Calculated properties

formula  space group  method  remark  highest-frequency Γ mode without LO–TO splitting [cm^-1]
orthorhombic BaSrSc4In2Ga2  Amm2  PBEsol  without LO-TO splitting  216